Relaxed structures from a DFT study of C on Si's site next to Ga on Si's site in SiC (P63mc); 4H polytype, on the hexagonal site of Si and the quasi-cubic site of Si

They can include metastable forms, forms that only their symmetry keeps from distorting, and reference structures, such as a clean host or a free molecule. Many lattices were held, and may come from another functional. Learned potentials proposed many of the starting structures, and made any amorphous part.

A supercell with the defect (81 C, 1 Ga and 78 Si atoms, net moment 1 μB), relaxed in HSE06:
160
Lattice="-6.1558 10.6622 0 7.6948 -2.6655 -10.0772 -12.3116 -5.3311 0" pbc="T T T"
Si 0.051 -5.343 -10.075
Si 4.591 -2.703 -10.076
Si 3.081 -0.006 -10.074
Si -7.698 2.664 -10.076
Si -4.604 2.712 -10.076
Si -0.053 5.317 -10.075
C -3.083 5.184 -8.507
C -6.145 -5.325 -8.191
C -3.074 -5.328 -8.191
C -7.695 -2.666 -8.189
C -4.623 -2.662 -8.189
C -1.563 -2.661 -8.191
C 1.444 -2.64 -8.23
C 4.709 -2.635 -8.227
C -9.233 0 -8.188
C -6.156 0.003 -8.189
C -3.081 0.004 -8.19
C -0.011 0.006 -8.193
C 3.081 -0.008 -8.184
C -10.748 2.668 -8.189
C -7.689 2.667 -8.185
C -4.62 2.659 -8.19
C -1.54 2.66 -8.196
C 1.543 2.663 -8.187
C -6.167 5.337 -8.19
C 0.012 5.334 -8.191
Si -4.611 -6.219 -7.56
Si -6.157 -3.553 -7.562
Si -3.087 -3.553 -7.56
Si -0.025 -3.542 -7.561
Si -7.695 -0.89 -7.559
Si -4.62 -0.886 -7.56
Si -1.548 -0.889 -7.557
Si 1.533 -0.889 -7.559
Si 4.633 -0.892 -7.561
Si -9.226 1.778 -7.558
Si -6.16 1.776 -7.554
Si -3.082 1.777 -7.558
Si 0.007 1.781 -7.556
Si 3.082 1.772 -7.555
Si -7.699 4.443 -7.556
Si 1.543 4.441 -7.559
Si -4.626 4.452 -7.613
Si -1.53 4.459 -7.611
Si 0.021 7.121 -7.564
Ga -3.072 7.158 -7.54
C -7.691 -6.223 -5.659
C -9.231 -3.554 -5.658
C -6.158 -3.555 -5.666
C -3.081 -3.554 -5.665
C -10.776 -0.89 -5.666
C -7.695 -0.889 -5.661
C -4.619 -0.888 -5.665
C -1.543 -0.888 -5.661
C 1.538 -0.891 -5.665
C -12.31 1.781 -5.666
C -9.232 1.777 -5.663
C -6.156 1.777 -5.657
C -3.079 1.772 -5.664
C -0.001 1.78 -5.665
C -10.771 4.444 -5.661
C -7.696 4.445 -5.66
C -4.6 4.457 -5.701
C -1.56 4.457 -5.703
C -6.165 7.115 -5.661
C -3.079 7.103 -5.565
Si -4.619 -2.665 -5.052
Si -4.612 2.673 -5.052
Si -1.544 2.673 -5.054
Si -6.151 5.337 -5.053
Si -0.006 5.336 -5.056
Si -6.151 -5.329 -5.035
Si -10.77 -2.664 -5.039
Si -7.688 -2.664 -5.032
Si -1.547 -2.662 -5.031
Si -9.236 0 -5.043
Si -6.155 -0.004 -5.031
Si -3.081 -0.006 -5.032
Si 0.001 -0.001 -5.042
Si 3.081 -0.004 -5.041
Si -13.849 2.663 -5.023
Si -10.772 2.667 -5.041
Si -7.695 2.668 -5.037
Si -9.236 5.336 -5.034
Si -3.079 5.34 -5.025
Si -4.62 7.993 -5.023
C -4.618 -2.667 -3.176
C -12.317 -0.003 -3.161
C -9.236 -0.003 -3.155
C 0.001 -0.002 -3.155
C -10.773 2.666 -3.151
C -4.616 2.667 -3.157
C -1.539 2.666 -3.161
C -6.152 5.328 -3.157
C -9.232 -5.333 -3.149
C -10.767 -2.666 -3.149
C -7.681 -2.664 -3.135
C -6.154 -0.013 -3.133
C -3.083 -0.014 -3.135
C -13.842 2.672 -3.131
C -7.696 2.665 -3.148
C -12.303 5.339 -3.136
C -9.24 5.338 -3.136
C -3.078 5.32 -3.136
C -7.71 7.999 -3.133
C -4.63 8.001 -3.132
Si -10.771 -4.445 -2.522
Si -7.694 -4.444 -2.516
Si -12.309 -1.779 -2.526
Si -9.223 -1.777 -2.521
Si -6.121 -1.799 -2.491
Si -3.114 -1.799 -2.49
Si -13.849 0.89 -2.519
Si -10.774 0.887 -2.528
Si -7.696 0.883 -2.525
Si -4.617 0.888 -2.516
Si -1.538 0.883 -2.529
Si -3.076 3.55 -2.515
Si -15.392 3.554 -2.516
Si -12.304 3.563 -2.514
Si -9.236 3.558 -2.522
Si -6.153 3.553 -2.523
Si -7.691 6.218 -2.519
Si -4.617 6.219 -2.517
Si -10.772 6.256 -2.504
Si -6.168 8.887 -2.513
C -10.772 -4.446 -0.625
C -5.978 -1.886 -0.561
C -12.303 -1.785 -0.628
C -9.194 -1.777 -0.625
C -13.844 0.897 -0.622
C -10.772 0.889 -0.628
C -7.686 0.868 -0.638
C -4.616 0.889 -0.621
C -1.551 0.859 -0.641
C -3.072 3.55 -0.62
C -15.4 3.555 -0.619
C -12.294 3.588 -0.62
C -9.244 3.576 -0.625
C -6.152 3.551 -0.624
C -13.854 6.216 -0.62
C -7.687 6.214 -0.623
C -4.617 6.217 -0.621
C -10.771 6.401 -0.576
C -9.413 8.774 -0.559
C -6.197 8.885 -0.619
Si -10.755 -2.669 -0.005
Si -15.386 0 -0.002
Si -12.312 -0.003 -0.003
Si -9.23 -0.001 -0.004
Si -6.131 -0.035 -0.001
Si -0.007 -0.002 -0.002
Si -1.54 2.646 -0.005
Si -13.848 2.68 -0.002
Si -10.773 2.671 -0.003
Si -7.693 2.662 -0.008
Si -6.153 5.325 0
Si -9.244 5.373 -0.005
C -10.772 7.985 -0.017
Si -4.637 7.994 -0.001
